Computed values

Experiment gives CdS (hexagonal, P63mc) at ambient pressure a bulk modulus of 61.4 GPa (single crystal, 293 K, Reuss value from single-crystal elastic constants). When zinc-blende cadmium sulfide (F-43m) (P = 2 GPa) is calculated with DFT-PBEsol, the bulk modulus is 71 GPa. When LiPtGa₂ (Fm-3m) is calculated with PET-OMAD-S (machine-learned potential), the bulk modulus is 111 GPa. When chalcopyrite Ga₂PAs is calculated with DFT-PBEsol, the bulk modulus is 77 GPa. In the lab, unstrained GaAs (cubic, F-43m) shows a bulk modulus of 75 GPa. We ran DFT-PBEsol on zinc-blende GaAs (F-43m) (+1.2% biaxial strain in the (001) plane) and found that its bulk modulus is 65 GPa.